r²SCAN+rVV10 run on Cs2Ag2SnTe4 [No. 21] finished: ΔHf = -0.59 eV/atom
r²SCAN+U run on Zn7Ni8TiO16 [No. 166] finished: ΔHf = -1.45 eV/atom
r2SCAN run on Tb2Ni2In [Cmmm] finished: ΔHf = -0.56 eV/atom
r2SCAN run on LaMgNi2 [No. 62] finished: ΔHf = -0.20 eV/atom
HSE06 run on TlSmW2O8 [C2/c] finished: ΔHf = -2.38 eV/atom
r2SCAN run on kingstonite (Rh3S4) finished: ΔHf = -0.62 eV/atom [observed: formation enthalpy = -357.73 kJ/mol (298 K)]
r2SCAN run on LaAg [No. 62] finished: ΔHf = -0.27 eV/atom
r²SCAN+rVV10 run on NiSnCl6 [P-31c] finished: ΔHf = -1.20 eV/atom
r2SCAN run on La2GaN [No. 12], spin polarization neglected finished: ΔHf = -1.03 eV/atom
r2SCAN run on Nb5In2 [No. 139] finished: ΔHf = -0.07 eV/atom
HSE06+D3 run on Cu2CdSnSeS3 [No. 8] finished: ΔHf = -0.50 eV/atom
r2SCAN run on Sr3Rh8B6 [Fmmm] finished: ΔHf = -0.63 eV/atom
r²SCAN+rVV10 run on ScHf2Sb [No. 82] finished: ΔHf = -0.54 eV/atom
PBEsol run on LaIn2Bi [No. 123] finished: ΔHf = -0.57 eV/atom
r2SCAN run on Gd2PdAl3 [No. 11] finished: ΔHf = -0.67 eV/atom
HSE06 run on LaAsO3 [No. 11] finished: ΔHf = -2.53 eV/atom